{"compound": "TiNbTa4", "space_group": "F-43m", "method": "DFT-r2SCAN", "remark": "without LO-TO splitting", "highest optical phonon frequency at Γ [1/cm]": 262}
{"compound": "Cu2CdGeS2Se2", "space_group": "Fmm2", "method": "DFT-HSE06", "effective mass of electrons [m_e]": 0.14}
{"compound": "Cr2MoRu", "space_group": "R-3m", "method": "DFT-PBEsol", "V/N [Å³/atom]": 12.9}
{"compound": "germanium carbide", "space_group": "Imm2", "method": "DFT-HSE06", "computed direct gap E_g,dir [eV]": 2.389}
{"compound": "Be2AuGaSe4", "space_group": "I-42m", "method": "DFT-PBEsol", "stiffness matrix element C13 [GPa]": 59.60, "stiffness matrix element C33 [GPa]": 106.3, "stiffness matrix element C44 [GPa]": 39.31, "ν_VRH": 0.312, "longitudinal sound velocity v_l (polycrystalline) [km/s]": 4.324, "transverse wave speed c_T in a polycrystalline solid [km/s]": 2.259}
{"compound": "Cd2AlBiO6", "space_group": "R3", "method": "MACE-MPA-0 (machine-learned potential)", "lowest optical phonon frequency at Γ (imaginary shown as negative) [1/cm]": 100.3}
{"compound": "RhPd", "space_group": "I41/amd", "method": "HISS", "remark": "without LO-TO splitting", "highest optical phonon frequency at Γ [1/cm]": 248}
{"compound": "Si2GeSn", "space_group": "P3m1", "system": "biaxially strained by -3% in the (10-10) plane", "method": "DFT-HSE06", "average DOS within approximately ±0.2 eV of the Fermi level [states/eV per atom]": 0.082}